With RPBE on r²SCAN+rVV10 geometries, we obtain for (0001)-oriented wurtzite Al0.67Sc0.33N between short-circuited silicon-terminated CoSi2(111) electrodes (8 cation planes thick, ordered alloy with zigzag chains of the rarer cation, fluorite-type CoSi2 strained to fit the film, abrupt single-domain model, polarized from bottom to top, with one N vacancy in the outermost layer at the bottom interface, one per 83 Å², neutral cell) (remark: not checked against measurements; an electrode reconstructed) a vacancy formation energy (relative to N2 at 0 K, uncorrected) of 1.81 eV.